formula & space group & case & measured & theory & remark & result \\
\hline
wurtzite GaN & P63mc & Tc on Ga's site, net spin 1 μB at charge +1 and 0 μB at charge 0 & - & DD-r²SCAN & such values missed their lab check & E(q = +1, R$_{eq}$ of q = 0) − E(q = +1, R$_{eq}$ of q = +1) 0.51 eV; dimensionless Huang–Rhys coupling constant S for the defect relaxing in charge state +1 from its charge 0 geometry 8.4; accepting-mode phonon energy ħΩ for charge state +1, along the +1/0 configuration coordinate 54 meV; E(q = 0, R$_{eq}$ of q = +1) − E(q = 0, R$_{eq}$ of q = 0) 0.50 eV; dimensionless Huang–Rhys coupling constant S for the defect relaxing in charge state 0 from its charge +1 geometry 8.4; accepting-mode phonon energy ħΩ for charge state 0, along the +1/0 configuration coordinate 52 meV \\
pristine Mo(110) & - & reaction [C4H9S]* + AlEt3 → Et* + [C4H9S]AlEt2 (AlEt3 = triethylaluminium) at a full inhibitor layer of butanethiol (bound by BuSH → C4H9S* + ½ H2; 5.9 per nm²), less one molecule per cell,, 1.54 nm² surface unit cell & - & rev-vdW-DF2//r²SCAN+rVV10 & not checked against measurements; the separated products may be too high & ΔE$_r$ for non-interacting reactants going to non-interacting products 1.15 eV \\
3C-SiC & F$\bar{4}$3m, #216 & P$_\text{Si}$ defect & SiC (4H, P63mc): defect level below the conduction band = 53 meV (for P, 300 K, donor, hexagonal site); SiC (6H, P63mc): defect level below the conduction band = 0.135 eV (for P, donor, deeper of two levels) & DD-RSH-CAM + a hydrogenic model with r²SCAN's band mass & this method missed its lab check & (+/0) thermodynamic transition level above the valence band edge 2.40 eV; donor ionization energy (+/0) 0.04 eV \\
an O vacancy in amorphous In-Ga-Zn oxide (In:Ga:Zn = 5:1:6) & - & 162-atom sample no. 5 & - & r²SCAN & a learned potential made the glass; not checked against measurements; the RPA puts such levels lower in energy & +2/0 transition level depth below the conduction band edge, from the global-minimum site of each charge state -0.49 eV \\
gas-phase ligand exchange between HfI$_4$ and Al(CH$_3$)$_2$Cl to form HfClI$_3$ and Al(CH$_3$)$_2$I & - & - & - & PW6B95-D3(BJ)//ωB97X-D3(BJ) & not checked against measurements & Δ$_r$H(298 K) 0.0 kJ/mol \\
ZnO & - & v$_\text{Zn}$–Si$_\text{Zn}$, lowest-energy structure taken separately for each charge & - & DD-r²SCAN & its two charges lie on unlike sites or axes; not checked against measurements & (2+/+) thermodynamic transition level above the valence band edge 0.53 eV; pressure dependence of the (+2/+1) level above E$_V$, d(E$_T$ − E$_V$)/dP -25 meV/GPa; linear pressure coefficient of E$_{CBM}$ − ε(+2/+1) 40 meV/GPa \\
amorphous Al$_2$O$_3$ film surface with an areal OH density of 7.2/nm² & - & reaction MoCl5 → MoCl4* + Cl* at a full inhibitor layer of methanesulfonic acid (bound by MeSO3H + OH* → CH3SO3* + H2O; 3.6 per nm²), 1.11 nm² surface unit cell & - & r²SCAN+rVV10 & not checked against measurements; one patch of a glass that a learned potential made; the slab has a lower form & transition-state energy referenced to the reactants at infinite separation 1.53 eV; E$_{TS}$ − E$_{IS}$, with the adsorbed state as initial state (IS) 2.68 eV; shift of the transition-state energy by the inhibitor, inhibited less uninhibited surface, each at its best site 3.29 eV \\
periodic (110) heterostructure of alternating SrTiO$_3$ and BaZrO$_3$ perovskite layers & - & 3 and 1 cation planes in turn, stress-free, space group Pmc21, pseudocubic axes a ≤ b & - & r²SCAN+rVV10 & not checked against measurements; the cell is polar, so this may be a frozen ferroelectric's response; omits the quantum motion that keeps real SrTiO3 non-polar & ionic polarization P$_{ion}$ (nominal charges) 19.5 μC cm⁻² \\
(010) face of orthorhombic NiSi (Pnma, b shortest), initially bare, with bromine adsorbed at an areal density of 14.2 atoms nm⁻² & - & surface unit cell of 1.13 nm² & - & r²SCAN+rVV10 & a rebuilt layer, which a real surface needn't reach; from a provisional projection; the starting surface has a lower form & avg. ICOHP (Ni–Si back bonds, intact), before modification, surface Ni binding 1 added Br -2.10 eV; post-modification mean ICOHP of surviving back bonds to Si at surface Ni bonded to 1 added Br -2.37 eV \\
Ca2Zn3Sn6 & Cmcm & r2SCAN structure, axes c < a < b & - & PBEsol & - & areal ballistic conductance for transport normal to the (001) plane 0.266 ×10¹⁵ S/m²; areal ballistic conductance for transport normal to the (100) plane 0.260 ×10¹⁵ S/m²; areal ballistic conductance for transport normal to the (010) plane 0.167 ×10¹⁵ S/m²; areal ballistic conductance for transport normal to the (110) plane 0.258 ×10¹⁵ S/m²; areal ballistic conductance for transport normal to the (101) plane 0.260 ×10¹⁵ S/m²; areal ballistic conductance for transport normal to the (011) plane 0.264 ×10¹⁵ S/m² \\
gaseous Bi(NMe2) & - & name: (dimethylamido)bismuth & - & r²SCAN-D4//ωB97X-D3(BJ) & the singlet is spin-contaminated, so the true gap may differ much; a ground state's spin is unsure & ΔE(triplet → singlet) excluding zero-point energy 0.17 eV \\
gaseous MoO(OOSi(OSiH3)3)F3 & - & - & - & ωB97X-D3(BJ) & - & molecular dipole moment 4.20 D \\
polar o-phase of Hf$_{0.5}$Zr$_{0.5}$O$_2$ (Pca2₁) & - & (101) film, -3% epitaxial strain, one Hf$_{16}$Zr$_{16}$O$_{64}$ SQS supercell & - & LDA & not checked against measurements & mean static dielectric constant at fixed strain 21.5; out-of-plane static relative permittivity of the film, strain-clamped 22.8; tr(ε$_∞$)/3 5.36; ε$_{aa}$(0) at fixed strain, a being the long axis 19.5; ε$_{22}$^S (static) 21.9; static k value along the polar c axis at fixed strain 23.2 \\
bare Cu(111) & - & reaction [Cl]* + Hf(NMe2)4 → NMe2* + [Cl]Hf(NMe2)3 (Hf(NMe2)4 = tetrakis(dimethylamido)hafnium) at a full inhibitor layer of trichloro(propyl)silane (bound by Si(nPr)Cl3 → SiC3H7Cl2* + Cl*; 2.0 per nm²), 1.48 nm² cell, gas at 10 Pa & - & transition-state theory on optB88-vdW//r²SCAN+rVV10 & not checked against measurements; from a constrained structure, not a true saddle; with estimated vibrations & log10[k(250 °C)/s⁻¹] for the adsorbed precursor state reacting 0.8 \\
wurtzite Al$_{0.67}$Sc$_{0.33}$N containing 16.7 at.% boron relative to total cations & - & (0001) film, ε$_{xx}$ = ε$_{yy}$ = -2%, single SQS cell (Al$_{24}$Sc$_{16}$B$_8$N$_{48}$), lowest unconstrained switching pathway found, 48 f.u. switched & - & r²SCAN & not checked against measurements & energy barrier to polarisation reversal, ΔE$_b$ 56.3 meV per formula unit \\
the Σ37 (750)[001] symmetric tilt grain boundary in fcc Rh & - & - & - & r²SCAN + Landauer transport & this method missed its lab check; may not be converged & AR 0.238 fΩ m²; electron reflection coefficient R (mean) 35.8 %; Landauer G/A 1.505 ×10¹⁵ S/m² \\